Crystal; Symmetry; Functional; E_f [eV per atom]
monoclinic W3S5Te; Cm, #8; PET-OMat-S+D3(BJ) (machine-learned potential); -0.80